Simulation summary

Crystal; Case; Functional; Remark; Result
a-InGaZnO (In:Ga:Zn = 3:1:1); "O atom (bonded to 3 In; 3.69 Å from the defect) at an O vacancy (charge +2; the missing O was bonded to 4 In; nearest metals In at 2.4 Å, Ga at 2.4 Å, In at 2.6 Å, In at 2.7 Å and In at 2.7 Å)"; LAK on r2SCAN geometries; "such values missed their lab check; a learned potential made the glass; the structure isn't a minimum in HSE06"; ¹⁷O quadrupolar coupling constant C_Q 5.25 MHz
monoclinic (P21/c) Hf0.5Zr0.5O2 with Al on 6.25% of the cation sites and compensating vacancies on 1.56% of the O sites; clamped to the polar phase's (001) plane at -3% biaxial strain, in its own lowest orientation, one quasi-random Hf15Zr15Al2O63 cell; r²SCAN; not checked against measurements; film energy relative to the polar orthorhombic phase (Pca2_1) film -43.4 meV per formula unit
rearranged form of bare C54-TiSi2(001), after adsorbing 5.1 H per nm²; 1.57 nm² surface cell; r2SCAN+rVV10; from a provisional projection; "mean ICOHP of the intact back bonds to Si, Ti before the modification (surface Si bonded to 1 H of the added atoms) -3.19 eV; mean ICOHP of the intact back bonds to Si, Ti after the modification (surface Si bonded to 1 H of the added atoms) -2.76 eV"
gaseous CF2=C=CF2; name: tetrafluoroallene; ωB97X-D3(BJ); -; "E_ZPE 0.740 eV; harmonic wavenumber of the lowest-frequency vibration 93 1/cm; max. harmonic vib. freq. 2163 1/cm"